Calculated properties

Q: What does LAK on r²SCAN geometries give for an O atom (neighbours Ga at 1.90 Å (which has 5 O), Zn at 1.98 Å (3 O), In at 2.19 Å (4 O), In at 2.42 Å (4 O); 2.84 Å from the defect) at an O vacancy (charge +1; the missing O was bonded to 2 In, 1 Ga and 1 Zn; nearest metals Zn at 2.2 Å, In at 2.2 Å, In at 2.4 Å, Ga at 2.8 Å and Zn at 3.2 Å) in amorphous InGaZnO4 (remark: not checked against measurements; a learned potential made the glass; it may ionize in a larger cell; this form is never the stable one in HSE06)?
A: The ¹⁷O isotropic hfcc is -110 MHz, the ¹⁷O hyperfine tensor eigenvalue closest to zero is -99.0 MHz, the intermediate-magnitude principal component of the oxygen-17 hyperfine interaction is -99.0 MHz and the largest-magnitude principal value of the ¹⁷O hyperfine tensor is -131 MHz.

Q: What does r2SCAN meta-GGA give for an O atom (neighbours Ga at 1.80 Å (which has 3 O), Ga at 1.85 Å (5 O), Zn at 2.07 Å (5 O); 3.24 Å from the defect) at an O vacancy holding one H (charge 0; as H on metal; the missing O was bonded to 3 Ga; nearest metals Ga at 1.5 Å, Ga at 1.8 Å, Ga at 2.1 Å, Ga at 3.2 Å and Ga at 3.7 Å) in amorphous Ga-Zn-O with Ga:Zn = 5:1 (remark: not checked against measurements; a learned potential made the glass; this form is never the stable one in HSE06)?
A: The ¹⁷O isotropic hfcc is -28.5 MHz, the ¹⁷O hyperfine tensor eigenvalue closest to zero is -16.9 MHz, the intermediate-magnitude principal component of the oxygen-17 hyperfine interaction is -17.5 MHz and the largest-magnitude principal value of the ¹⁷O hyperfine tensor is -51.1 MHz.